DFT results

- tetragonal perovskite BaTiO3, substitutional Y impurity at the Ba site (YBa), substituted fraction x = 1/8: mBEEF (remark: doubtful: it includes the strain energy of another functional's geometry) ΔE_sub -0.21 eV
- monoclinic Ir8Rh2Co(0 0 1) surface [C2/m, #12], slab thickness = 11.6 Å: MACE-MPA-0 (machine-learned potential) surface energy 2.88 J/m²
- tetragonal Ge3Si2C(1 0 0) surface [I-4m2, #119], 5.5 Å thick hydrogen-passivated film: GGA-PBEsol VBM depth below vacuum 4.09 eV
- monoclinic Au4Ag3Cd2 [C2/m, #12]: SevenNet-l3i5 (machine-learned potential) Debye temperature ΘD from the average sound velocity 118.0 K